First-principles data

With DFT (PBE), we obtain for BaCaTi₂O₆ (space group P4/mmm, no. 123) a mean electron mass of 0.59 electron masses. With PBE+U, we obtain for Mn₂Ni₂Ir₂O₉ (space group P3̄c1, no. 165) an energy of formation of -1.4 eV per atom. With DFT-LDA, we obtain for Mg3SnO4 (space group Cm) (remark: doubtful) a mean electron mass of 1.15 electron masses. With r2SCAN meta-GGA, we obtain for ordered Si₀.₅Sn₀.₃₇₅Ge₀.₁₂₅ (space group P4̄3m, no. 215) a volume of 26 Å³ per atom. Calculations on B₁₃Si₂ (space group R3̄m, no. 166) with RPBE yield a volume of 9 Å³ per atom. Calculations on ordered Cd₀.₅Zn₀.₅S (space group P3m1, no. 156) with DFT (PBEsol) yield a lowest optical phonon at the zone centre (negative if imaginary) of 56.52 cm⁻¹. With HSE06@PBE, we obtain for Y₃AlO₆ (space group Cm, no. 8) (at 4 GPa) a calculated band gap of 5.6 eV. With DFT-LDA, we obtain for ordered Ta₀.₆Nb₀.₄N (space group Amm2, no. 38) a density of states within about 0.2 eV of the Fermi level of 0.079 states/eV per atom. With DFT (PBEsol), we obtain for RbSbF6 (space group R-3) a calculated smallest direct gap of 5.005 eV. Calculations on MgCu₂O₄ (space group I4₁/a, no. 88) (at 6 GPa) with WC yield a mean electron mass of 1.87 electron masses. Calculations on TaWCo₄ (space group F4̄3m, no. 216) with EAM (force field) yield a volume of 13 Å³ per atom. With WC, we obtain for ordered Sn₀.₃₇₅Si₀.₆₂₅ (space group R3m, no. 160) (remark: doubtful: it includes the strain energy of another functional's geometry) an energy of formation of 0.1 eV per atom.